DFT results

## orthorhombic ordered Hf$_{0.75}$Zr$_{0.25}$N [#65]
PET-OMat-S (machine-learned potential) results
bulk modulus: 250 GPa

## MgO [F-43m], on the lattice of ZnO
PBEsol results
bulk modulus: 126 GPa
measured: unstrained MgO (periclase, Fm-3m): bulk modulus = 160.3 GPa